According to rev-vdW-DF2//r²SCAN+rVV10, the reaction BCl* → B* + Cl* (decomposition of an adsorbed fragment; the group's Cl moves to a surface Ge atom that is three or more bonds from its site) bridging neighbouring atoms of two dimers in one row (Ge and Ge) on otherwise clean Si(001)-2×1, with its top layer of Ge (2.36 nm² cell) (remark: r2SCAN+rVV10 missed its lab check on barriers; the surface rearranged as it relaxed) has an E$_{a}$ of 1.12 eV and an activation energy for the back reaction of 0.23 eV. At the DFT-r2SCAN level, lanthanum- and titanium-doped Pca2_1 ZrO$_{2}$ with the two dopants on 12.5% and 6.25% of the cation sites respectively and 3.12% of the O sites vacant for charge compensation (zero external stress, one Zr$_{26}$La$_{4}$Ti$_{2}$O$_{62}$ SQS supercell, one domain, index 1 for the long axis and 3 for the polar axis, pointing along P relative to fluorite) (remark: not checked against measurements; the polar phase is strongly distorted) shows a stiffness coefficient C44 of 41 GPa, a stiffness coefficient C55 of 48 GPa and a stiffness coefficient C66 of 62 GPa. At the PBEsol on r²SCAN geometries level, dissolved Cu in ZrN (space group Fm-3m) (rich limits set by the pure elements or spontaneous vacancies, ignoring other compounds) (remark: not checked against measurements) shows an equilibrium interstitial diffusion activation energy Q in the Zr-rich limit, measured from its lowest-energy site of 5.63 eV and an equilibrium interstitial diffusion activation energy Q in the N-rich limit, measured from its lowest-energy site of 7.04 eV. At the optB86b-vdW on r²SCAN geometries level, vacancy-mediated cobalt diffusion in Ti$_{2}$AlN (space group P6$_{3}$/mmc) (substitutional on the Al site, paired with V_Al) (remark: not checked against measurements) shows a solute–vacancy binding energy (positive = attractive) of -0.05 eV. According to HSE06 ΔSCF, an O atom (bonded to 2 Zr at 2.06 to 2.23 Å and 2 Hf at 2.26 to 2.35 Å; 2.2 Å from the defect's centre; 2.4 Å into the orthorhombic Hf0.5Zr0.5O2 from the interface) at an O vacancy (charge +1; spin moment 1 μB; 3.0 Å into the orthorhombic Hf0.5Zr0.5O2 from the interface) in a stack of orthorhombic-phase (100) Hf$_{0.5}$Zr$_{0.5}$O$_{2}$ on top of a-SiO$_{2}$ (remark: atoms' shifts narrowly missed their lab check; one small model of the interface; the alloy is an ordered stand-in; the mean of any spin-split line) has an O 1s binding energy shift with respect to the same atom without the defect of 0.18 eV. According to LAK on r²SCAN geometries, an O atom (bonded to 4 Zn; 3.62 Å from the defect) at an O vacancy (charge +2; the missing O was bonded to 1 In and 2 Ga; nearest metals In at 2.5 Å, Ga at 2.6 Å, Ga at 2.8 Å, Zn at 3.3 Å and Zn at 3.3 Å) in low-density amorphous structure of InGaZnO$_{4}$ at 4.75 grams per cubic centimetre (remark: such values missed their lab check; a learned potential made the glass) has a C_Q (e²qQ/h) of ¹⁷O of 2.60 MHz. At the DFT-HSE06 level, a water interstitial (H2O or 2 OH) in amorphous In-Ga-Zn oxide of atomic ratio In:Ga:Zn = 1:1:2 (at a site beside a void where it rests at charge 0 as two hydroxyls, with O bonded to Ga at 1.91 Å, In at 2.13 Å, and O bonded to Zn at 1.98 Å, In at 2.21 Å) (remark: a learned potential made the glass; not checked against measurements, and a related check on crystals missed; one site in one model; includes a lasting rearrangement of the glass) shows a total energy of the two-hydroxyl configuration minus that of the molecular configuration of -0.27 eV. At the DFT-PBEsol level, the Σ99 (771)[1-10] symmetric tilt grain boundary in diamond-cubic C (remark: not checked against measurements; a lower structure may exist) shows a grain boundary formation energy of 2.393 J m-2. At the ωB97M-V//ωB97X-D3(BJ) level, the reaction CBrI$_{3}$(g) + e⁻ → CI$_{3}$⁺(g) + Br(g) + 2e⁻ shows a reaction threshold energy from thermochemistry at 0 K of 9.67 eV. At the PBEsol on r²SCAN+rVV10 geometries level, a free-standing (101) slab of tetragonal (P42/nmc) HfO$_{2}$ with 6 cation layers (indexed using lattice constants 3.6 × 3.6 × 5.2 Å, uncoated, 1 V_O and 2 Hf-site Lu per lateral cell of 45 Å², dopants confined to the outermost cation plane) (remark: not checked against measurements; the doped film is only metastable) shows a solution energy (taking up bixbyite Lu2O3 and giving off monoclinic HfO2) of -0.476 eV per Lu and a vacuum-level step change ΔΔE_vac (doped minus undoped, dopant side minus opposite side) of 0.03 eV. At the rev-vdW-DF2 level, surface-bound MoO$_{2}$Br on silicon-terminated Mo$_{3}$Si(110) shows a zero-point energy change on adsorption (ΔZPE) of 0.03 eV, a net Bader charge of the adsorbate of -1.97 e, a ΔΦ upon adsorption (1 adsorbate per 1.35 nm²) of 0.33 eV and a highest adsorbate normal-mode frequency (harmonic approximation) of 640 cm-1. According to r²SCAN+rVV10, the reaction SiMe2(NMe2)2 → SiMe2(NMe2)* + NMe2* (SiMe2(NMe2)2 = bis(dimethylamino)dimethylsilane) on pristine Cu(111) (surface cell area 0.88 nm²) (remark: crowded by its periodic images) has a Si–N separation at the saddle point for the bond that breaks of 2.36 Å and a lower bound for the imaginary normal-mode frequency of the first-order saddle point of 76 cm-1.